## the aqueous cleavage of the Si-Si bond of SiF3-SiH3 (a cluster model of silicon) by F⁻ with NH4⁺, 3 further explicit waters, etchant at 1 mol/L, its parts already together, associative path
r2SCAN-D4/SMD//B3LYP-D4 results
remark: this method missed its lab check; in ωB97M-V/SMD it lies below a neighboring minimum, so is no barrier from that side
Gibbs free energy change at 25 °C from the separated reactants to transition state 4 (in which 2 H transfers occur): 23.2 kJ mol⁻¹

## aqueous oxidation of the Si-H bond of SiF3-H by H2O2 with F⁻, 3 extra explicit H2O, preassociated etchant at 1 mol/L, multistep oxidation
DLPNO-CCSD(T)/CBS//B3LYP-D4 plus ωB97M-V/SMD solvation results
remark: this method missed its lab check
G(TS4) − G(separated reactants), Si-F forms, H transfer, 25 °C: 31.0 kJ mol⁻¹
Gibbs free energy of the fourth intermediate (adduct) relative to the separated reactants at 25 °C: 25.3 kJ mol⁻¹
Gibbs energy of the fifth transition state relative to the separated reactants (H-O forms, Si-H breaks and O-O breaks, 25 °C): 47.3 kJ/mol
ΔG_PC relative to isolated reactants (T = 25 °C): -495.4 kJ mol⁻¹

## wet-etch hydrolysis of the Si-N bond in the nitride cluster model SiF3-N(SiH3)2 of silicon nitride by water with acetic acid help, associative attack at 1 molar etchant, with 3 more water molecules included explicitly
ωB97M-V/C-PCM//B3LYP-D4 results
remark: this method missed its lab check
relative Gibbs energy of TS4 (Si-N bond breaking, 25 °C, separated reactants set to zero): 19.5 kJ mol⁻¹
ΔG_PC relative to isolated reactants (T = 25 °C): -3.3 kJ mol⁻¹

## Ge–Ge bond rupture on HF2⁻ attack in aqueous medium (germanium represented by the cluster Ge(OH)2F–GeH3), associative attack at 1 molar etchant, with 3 more water molecules included explicitly
r2SCAN-D4/SMD//B3LYP-D4 results
remark: this method missed its lab check; in ωB97M-V/SMD it lies below a neighboring minimum, so is no barrier from that side
ΔG(TS4) vs. separated reactants (H transfer, 25 °C): 98.4 kJ mol⁻¹

## HF-mediated Si–N bond cleavage in the SiF3-NHSiF3 cluster model of SiN_x in water, associative attack at 1 molar etchant, with 3 more water molecules included explicitly
PBE0-D3(BJ)/SMD//B3LYP-D4 results
remark: this method missed its lab check
ΔG(separated reactants → TS4) at 25 °C (H transfer with Si–N bond breaking): -9.6 kJ mol⁻¹
ΔG_PC relative to isolated reactants (T = 25 °C): -33.3 kJ mol⁻¹